DFT results

With r²SCAN+rVV10, we obtain for the (0001) surface of Y2C electride (R-3m) (ending in Y over C) a work of cleavage of 122.8 meV/Å^2 and a direction-averaged surface stress (tensile positive) of 0.3 N/m.
Calculations on the (021) surface of AgZn3InS5 (P1) (ending in AgZn3InS4 over S, from the bulk band edges) with HSE06 yield an ionisation energy of 6.5 eV.
Calculations on a (1 0 1) slab of tetragonal PtLaGe (I4_1md, #109) (outermost layer a half layer of La, subsurface Pt) with r2SCAN yield a work function Φ of 3.4 eV.
With HSE06, we obtain for a (0 0 1) slab of orthorhombic MgSe2 (Pnnm, #58) (outermost layer MgSe2, subsurface MgSe2, from the bulk band edges) a CBM depth below vacuum of 3.8 eV.